amorphous In-Zn-O with In:Zn = 2:1, O atom (neighbours In at 2.09 Å (which has 4 O), In at 2.15 Å (6 O), In at 2.16 Å (3 O); 2.3 Å from the defect) at an O vacancy (charge 0; the missing O was bonded to 2 In and 2 Zn; nearest metals In at 1.7 Å, Zn at 2.2 Å, In at 2.4 Å, Zn at 2.6 Å and Zn at 3.3 Å), broadened by 1 eV, energy scale aligned to the experimental peak of ZnO
functional: r2SCAN with a full core hole
remark: not checked against measurements; a learned potential made the glass
peak absorption cross section at the oxygen K edge (1st peak out of 4): 1.10 Mb
X-ray absorption cross-section σ at the 2nd of 4 O K-edge peaks: 0.60 Mb
photoabsorption cross-section σ at the 3rd of 4 O K-edge peaks: 0.52 Mb
absolute height of the 4th of 4 oxygen K-edge XAS peaks: 0.39 Mb

amorphous oxide with a metal composition of In:Ga:Zn = 1:1:2, O atom (neighbours Ga at 1.87 Å (which has 4 O), Zn at 2.00 Å (4 O), In at 2.04 Å (4 O); 2.48 Å from the defect) at an O vacancy (charge +2; the missing O was bonded to 1 In, 1 Ga and 1 Zn; nearest metals In at 2.2 Å, Ga at 2.3 Å, Zn at 2.4 Å, Zn at 3.2 Å and Zn at 3.3 Å), broadened by 1 eV, energy scale aligned to the experimental peak of ZnO
functional: r2SCAN with half a core hole
remark: not checked against measurements; a learned potential made the glass
peak absorption cross section at the oxygen K edge (1st peak out of 3): 0.45 Mb
X-ray absorption cross-section σ at the 2nd of 3 O K-edge peaks: 1.14 Mb
photoabsorption cross-section σ at the 3rd of 3 O K-edge peaks: 0.47 Mb

amorphous In-Ga-Zn oxide (In:Ga:Zn = 2:1:2), O atom (neighbours Zn at 1.99 Å (which has 5 O), In at 2.18 Å (5 O), In at 2.24 Å (5 O), In at 2.26 Å (6 O)), defect-free, quenched sample 6, 1 eV broadening, energy scale calibrated to ZnO's measured peak
functional: r2SCAN with half a core hole
remark: not checked against measurements; a learned potential made the glass
peak absorption cross section at the oxygen K edge (1st peak out of 3): 1.20 Mb
X-ray absorption cross-section σ at the 2nd of 3 O K-edge peaks: 0.84 Mb
photoabsorption cross-section σ at the 3rd of 3 O K-edge peaks: 0.45 Mb

amorphous oxide with a metal composition of In:Ga:Zn = 3:1:2, O atom (neighbours Zn at 1.97 Å (which has 4 O), Zn at 1.99 Å (4 O), In at 2.14 Å (6 O), In at 2.21 Å (5 O)), undefected host, quenched structure no. 5, broadening width 1 eV, energies corrected to reproduce the experimental peak in ZnO
functional: LAK with a full core hole on r2SCAN geometries
remark: not checked against measurements; a learned potential made the glass
peak absorption cross section at the oxygen K edge (1st peak out of 2): 1.21 Mb
X-ray absorption cross-section σ at the 2nd of 2 O K-edge peaks: 0.84 Mb

amorphous In-Zn-O with In:Zn = 1:2, O atom (neighbours Zn at 1.91 Å (which has 4 O), Zn at 1.93 Å (4 O), In at 2.15 Å (5 O); 3.14 Å from the defect) at an O vacancy (charge +2; the missing O was bonded to 1 In and 3 Zn; nearest metals Zn at 2.5 Å, In at 2.8 Å, Zn at 2.9 Å, Zn at 3.0 Å and Zn at 3.1 Å), broadened by 1 eV, energy scale aligned to the experimental peak of ZnO
functional: r2SCAN with a full core hole
remark: not checked against measurements; a learned potential made the glass
peak absorption cross section at the oxygen K edge (1st peak out of 4): 0.86 Mb
X-ray absorption cross-section σ at the 2nd of 4 O K-edge peaks: 0.52 Mb
photoabsorption cross-section σ at the 3rd of 4 O K-edge peaks: 0.52 Mb
absolute height of the 4th of 4 oxygen K-edge XAS peaks: 0.55 Mb

amorphous Ga-Zn-O with Ga:Zn = 1:5, O atom (neighbours Zn at 1.82 Å (which has 3 O), Zn at 1.98 Å (4 O), Zn at 2.03 Å (4 O), Zn at 2.03 Å (4 O); 3.03 Å from the defect) at an O vacancy (charge +2; the missing O was bonded to 5 Zn; nearest metals Zn at 2.3 Å, Zn at 2.3 Å, Zn at 2.4 Å, Zn at 2.6 Å and Zn at 2.7 Å), broadened by 1 eV, energy scale aligned to the experimental peak of ZnO
functional: r2SCAN with half a core hole
remark: not checked against measurements; a learned potential made the glass; includes a lasting rearrangement of the glass
peak absorption cross section at the oxygen K edge (1st peak out of 4): 1.07 Mb
X-ray absorption cross-section σ at the 2nd of 4 O K-edge peaks: 1.07 Mb
photoabsorption cross-section σ at the 3rd of 4 O K-edge peaks: 0.64 Mb
absolute height of the 4th of 4 oxygen K-edge XAS peaks: 0.58 Mb

amorphous In-Zn-O with In:Zn = 5:1, O atom (neighbours Zn at 2.08 Å (which has 4 O), In at 2.09 Å (5 O), In at 2.17 Å (5 O), In at 2.37 Å (6 O)), undefected host, quenched structure no. 1, broadening width 1 eV, energies corrected to reproduce the experimental peak in ZnO
functional: r2SCAN with half a core hole
remark: not checked against measurements; a learned potential made the glass
peak absorption cross section at the oxygen K edge (1st peak out of 4): 1.21 Mb
X-ray absorption cross-section σ at the 2nd of 4 O K-edge peaks: 1.03 Mb
photoabsorption cross-section σ at the 3rd of 4 O K-edge peaks: 0.82 Mb
absolute height of the 4th of 4 oxygen K-edge XAS peaks: 0.42 Mb

amorphous InGaZnO4 of low density (4.75 g/cm³), O atom (neighbours Zn at 1.84 Å (which has 3 O), Zn at 1.91 Å (4 O), In at 2.02 Å (4 O)), defect-free, quenched sample 6, rearranged to a lower form, 1 eV broadening, energy scale calibrated to ZnO's measured peak
functional: r2SCAN with half a core hole
remark: not checked against measurements; a learned potential made the glass
peak absorption cross section at the oxygen K edge (1st peak out of 3): 1.15 Mb
X-ray absorption cross-section σ at the 2nd of 3 O K-edge peaks: 0.94 Mb
photoabsorption cross-section σ at the 3rd of 3 O K-edge peaks: 0.56 Mb

amorphous oxide with a metal composition of In:Ga:Zn = 2:1:3, O atom (neighbours Zn at 1.88 Å (which has 3 O), In at 2.07 Å (5 O), In at 2.15 Å (5 O), Zn at 2.22 Å (5 O)), undefected host, quenched structure no. 3, broadening width 1 eV, energies corrected to reproduce the experimental peak in ZnO
functional: r2SCAN with a full core hole
remark: not checked against measurements; a learned potential made the glass
peak absorption cross section at the oxygen K edge (1st peak out of 2): 1.07 Mb
X-ray absorption cross-section σ at the 2nd of 2 O K-edge peaks: 0.64 Mb

amorphous oxide with a metal composition of In:Ga:Zn = 2:1:1, O atom (of a hydroxyl; neighbours Zn at 2.00 Å (which has 4 O), In at 2.26 Å (5 O), In at 2.40 Å (5 O); H at 0.983 Å; 0.98 Å from the defect) at interstitial H (charge +1; as a hydroxyl; nearest metals Zn at 2.6 Å, In at 2.7 Å, In at 3.0 Å, In at 3.0 Å and In at 3.0 Å), broadened by 1 eV, energy scale aligned to the experimental peak of ZnO
functional: LAK with a full core hole on r2SCAN geometries
remark: not checked against measurements; a learned potential made the glass; includes a lasting rearrangement of the glass
X-ray absorption cross section at the single peak of the oxygen K edge: 1.49 Mb

amorphous Ga-Zn-O with Ga:Zn = 2:1, O atom (neighbours Ga at 1.81 Å (which has 4 O), Zn at 1.93 Å (4 O), Zn at 1.95 Å (4 O)), undefected host, quenched structure no. 7, broadening width 1 eV, energies corrected to reproduce the experimental peak in ZnO
functional: r2SCAN with a full core hole
remark: not checked against measurements; a learned potential made the glass
peak absorption cross section at the oxygen K edge (1st peak out of 2): 1.01 Mb
X-ray absorption cross-section σ at the 2nd of 2 O K-edge peaks: 0.40 Mb

amorphous In-Ga-Zn oxide (In:Ga:Zn = 1:3:2), O atom (neighbours Ga at 1.84 Å (which has 4 O), Ga at 1.87 Å (4 O), In at 2.15 Å (5 O)), defect-free, quenched sample 6, 1 eV broadening, energy scale calibrated to ZnO's measured peak
functional: LAK with a full core hole on r2SCAN geometries
remark: not checked against measurements; a learned potential made the glass
peak absorption cross section at the oxygen K edge (1st peak out of 2): 1.17 Mb
X-ray absorption cross-section σ at the 2nd of 2 O K-edge peaks: 1.02 Mb

amorphous In-Ga-Zn oxide (In:Ga:Zn = 2:3:1), O atom (neighbours Zn at 1.96 Å (which has 4 O), In at 2.02 Å (4 O), In at 2.08 Å (5 O)), defect-free, quenched sample 7, 1 eV broadening, energy scale calibrated to ZnO's measured peak
functional: r2SCAN with a full core hole
remark: not checked against measurements; a learned potential made the glass
peak absorption cross section at the oxygen K edge (1st peak out of 5): 0.94 Mb
X-ray absorption cross-section σ at the 2nd of 5 O K-edge peaks: 0.75 Mb
photoabsorption cross-section σ at the 3rd of 5 O K-edge peaks: 0.79 Mb
absolute height of the 4th of 5 oxygen K-edge XAS peaks: 0.58 Mb
absolute height of the 5th of 5 oxygen K-edge XAS peaks: 0.39 Mb

amorphous In-Ga-O with In:Ga = 1:2, O atom (neighbours Ga at 2.11 Å (which has 5 O), In at 2.18 Å (6 O), In at 2.18 Å (6 O), In at 2.31 Å (5 O)), undefected host, quenched structure no. 2, broadening width 1 eV, energies corrected to reproduce the experimental peak in ZnO
functional: r2SCAN with a full core hole
remark: not checked against measurements; a learned potential made the glass
peak absorption cross section at the oxygen K edge (1st peak out of 4): 0.88 Mb
X-ray absorption cross-section σ at the 2nd of 4 O K-edge peaks: 0.81 Mb
photoabsorption cross-section σ at the 3rd of 4 O K-edge peaks: 0.89 Mb
absolute height of the 4th of 4 oxygen K-edge XAS peaks: 0.30 Mb

amorphous oxide with a metal composition of In:Ga:Zn = 3:2:1, O atom (neighbours In at 2.04 Å (which has 6 O), In at 2.07 Å (5 O), In at 2.12 Å (6 O); 2.58 Å from the defect) at an O vacancy (charge 0; the missing O was bonded to 3 In and 1 Ga; nearest metals Ga at 1.6 Å, In at 2.0 Å, In at 2.6 Å, In at 2.6 Å and In at 3.6 Å), broadened by 1 eV, energy scale aligned to the experimental peak of ZnO
functional: LAK with a full core hole on r2SCAN geometries
remark: not checked against measurements; a learned potential made the glass
peak absorption cross section at the oxygen K edge (1st peak out of 2): 0.97 Mb
X-ray absorption cross-section σ at the 2nd of 2 O K-edge peaks: 0.84 Mb

amorphous Ga-Zn-O with Ga:Zn = 5:1, O atom (neighbours Ga at 1.85 Å (which has 4 O), Ga at 1.88 Å (3 O), Zn at 2.18 Å (5 O); 2.71 Å from the defect) at an O vacancy (charge 0; the missing O was bonded to 3 Ga; nearest metals Ga at 1.5 Å, Ga at 1.9 Å, Ga at 2.5 Å, Ga at 3.1 Å and Ga at 3.5 Å), broadened by 1 eV, energy scale aligned to the experimental peak of ZnO
functional: r2SCAN with a full core hole
remark: not checked against measurements; a learned potential made the glass
peak absorption cross section at the oxygen K edge (1st peak out of 2): 0.93 Mb
X-ray absorption cross-section σ at the 2nd of 2 O K-edge peaks: 1.06 Mb